| Crystal | Space group | System | Theory | Remark | Result |
|---|---|---|---|---|---|
| trigonal N2STh2 (11-20) surface | P-3m1, #164 | 12.0 Å film | HSE06 hybrid DFT | - | average nearest-neighbor distance 2.427 Å; film thickness (nucleus to nucleus) 10.03 Å; separation of the closest pair of atoms 2.223 Å |
| cubic AlCrHfRu | F-43m, #216 | neutral hafnium-on-ruthenium antisite (Hf_Ru), 32-atom cell | TM | doubtful | total magnetic moment per cell 20 μ_B; highest spin moment of any atom 2.762 μ_B |